Simulation summary

compound; symmetry; system; theory; remark; result
BiInO3; Pna21; -; PBEsol; -; 50th-percentile optical transition energy 5.660 eV
B1 MgTe; -; -; TPSS; -; 50th-percentile optical transition energy 4.403 eV
Ag2Li2TiS4; I-42m; -1% uniaxial strain along [001]; r²SCAN; -; "50th-percentile optical transition energy 4.556 eV; strain energy 0.200 meV/atom; longitudinal stress in uniaxial tension (+) or compression (−) -0.286 GPa"
AgAuCl4; C2/m; on the lattice of AgAuBr4; rev-vdW-DF2; -; 50th-percentile optical transition energy 4.637 eV
GeO₃Zr; P4mm; -; LAK; -; 50th-percentile optical transition energy 6.869 eV
GeO₃Si; Pm3̄m; keeping the GeTiO₃ lattice; HSE06+BSE; -; 50th-percentile optical transition energy 5.335 eV
As4GeS8; F-43m; at 4.5 GPa; rSCAN; -; 50th-percentile optical transition energy 3.934 eV
BaCdO2; P4/nmm; -; mTASK; -; 50th-percentile optical transition energy 9.274 eV
LaN₂OTa; Fmmm; initialized in the C2/m phase; r²SCAN; -; "50th-percentile optical transition energy 4.580 eV; ΔE relative to Fmmm 0.000 meV/atom"
Sr3SnF2; Cmcm; at 1 GPa; PBEsol; -; 50th-percentile optical transition energy 2.116 eV
O₅SeSn; C2/c; under an applied pressure of 1.5 GPa; PBEsol; -; 50th-percentile optical transition energy 8.049 eV
CaF₆Ni; R3̄; ε_biax = +3.6% in the (112̄0) plane, all other strains zero; PBEsol; -; "50th-percentile optical transition energy 4.800 eV; strain energy 4.498 meV/atom; ⟨σ_∥⟩ (tension positive) 2.221 GPa"
chalcopyrite-type CuN₂P; -; uniaxial strain ∥ [001]: -2.4%; mTASK; -; 50th-percentile optical transition energy 9.565 eV
MgSe₄Sn₂Sr; Cmmm; (100)-plane biaxial strain: +3%; LAK; doubtful: so small a gap may close between the k-points; 50th-percentile optical transition energy 2.477 eV
AsO₈VY₂; I4̄; -; TASK; -; 50th-percentile optical transition energy 9.242 eV
CdO₆Sc₂Sn; R3; uniaxial strain ∥ [0001]: +0.5%; PBEsol; -; "50th-percentile optical transition energy 7.436 eV; strain energy 0.109 meV/atom; longitudinal stress in uniaxial tension (+) or compression (−) 0.813 GPa"